[PW6B95-D3(BJ)//ωB97X-D3(BJ)] gas-phase reaction CH3CH2SH + SiH(NH2)3 → H2 + Si(NH2)3(SCH2CH3), second reactant: a molecular model of a hydride on nitride; surface modeled: silicon nitride (remark: not checked against measurements): 298 K activation enthalpy for the singlet channel measured from the separated-reactant asymptote = 143.9 kJ mol⁻¹
[LAK on r2SCAN geometries] amorphous Ga-Zn-O with Ga:Zn = 1:5, Zn atom (bonded to 5 O; 3.25 Å from the defect) at interstitial H (charge +1; as a hydroxyl; nearest metals Zn at 2.4 Å, Zn at 2.4 Å, Zn at 2.6 Å, Zn at 2.8 Å and Zn at 2.8 Å) (remark: such values missed their lab check; a learned potential made the glass; includes a lasting rearrangement of the glass): ⁶⁷Zn quadrupole coupling constant (C_Q) = -17.6 MHz
[a collision-limit estimate on CCSD(T)//PBE0-D3(BJ)] gas-phase reaction CrBr4 → CrBr3 + Br (remark: not checked against measurements; the program warned about an electronic state): upper bound on log10(k∞/s⁻¹) at 200 °C = -7.2, upper bound on log10(k∞/s⁻¹) at 300 °C = -2.9, upper bound on log10(k∞/s⁻¹) at 400 °C = 0.1
[DFT-r2SCAN] low-density amorphous InGaZnO4 (5.24 g/cm³), O atom (bonded to 2 Ga and 1 Zn at 1.82 to 2.14 Å), melt-quench model no. 3, without defects (remark: such values missed their lab check; a learned potential made the glass): NQCC C_Q for ¹⁷O = -5.70 MHz, EFG asymmetry parameter η = 0.69
[r2SCAN+rVV10] pseudomorphic Al on bare cubic TaN(100), 1 monolayer (remark: depends on the slab's thickness, as the crystal is unstable; a soft, vacancy-free slab, unlike the real crystal; the slab's layers can slide, which moves energies by 0.2 eV): work function, φ = 3.97 eV, shortest distance between the first layer and substrate N atoms = 2.04 Å, average Bader charge of the first-layer atoms = 0.56 e, magnitude of the Hirshfeld spin moment per top-layer atom = 0.00 Bohr magnetons
[DFT-PBEsol] gallium arsenide, N_As–Va_As pair, at the energy minimum of the migration path (remark: a rival form or path lies close; the same calculation in r2SCAN missed its lab check): lowest principal value of the elastic dipole tensor for q = +1, E_F = E_VBM (positive = expansive) = -23.1 eV, intermediate principal value of the elastic dipole tensor (positive = expansive) for charge state +1, Fermi level at the VBM = -15.4 eV, highest elastic dipole principal value for the defect with charge +1, Fermi level at the top of the valence band (expansion positive) = -9.9 eV
[RPBE on r2SCAN+rVV10 geometries] P4mm BaTiO3(001) ferroelectric capacitor with SrO-terminated SrRuO3(001) top and bottom electrodes in short circuit, 17 cation-containing layers, TiO2 facing the electrodes, cubic SrRuO3 perovskite strained into registry with the film, atomically abrupt, monodomain (remark: not checked against measurements; a band edge may be pinned at the Fermi level): out-of-plane E-field in the film (negative if depolarizing) = -2.0 MV/cm
[r2SCAN+rVV10//rev-vdW-DF2] Al–N(CH3)2 bond scission in Al(N(CH3)2)(Me-amd)* yielding Al(Me-amd)* + N(CH3)2* on IrAl(110) with Al/Ir termination, Me-amd: N,N'-dimethylacetamidinate (remark: the same calculation in rev-vdW-DF2 missed its lab check): activation barrier relative to the adsorbed reactant = 1.08 eV